First-principles data

rhombohedral K3Na3VBr8 [#166]
functional: r²SCAN+U+rVV10
net spin moment: 0.2 Bohr magnetons per atom

monoclinic Na3AlO3 [#14]
functional: r²SCAN shifted to the HSE06 gap
static refractive index n(0): 1.56
electronic dielectric constant: 2.44
refractive index at 589 nm: 1.58
optical birefringence (λ → ∞): 0.010
birefringence at a wavelength of 589 nm: 0.012
Abbe no.: 38

trigonal Sr3Pd4Sn2As2 [#164]
functional: r2SCAN
lightness (L*): 70
color coordinate a*: 10
b* (CIELAB color): -1
CIELAB chroma C*: 10

monoclinic Rb2CeNpS4 [#10]
functional: r²SCAN+rVV10
electron effective mass at 15° from [10−1]: 0.66 m₀
conduction-band effective mass along b: 0.80 m₀
electron effective mass at 10° from [101]: 0.83 m₀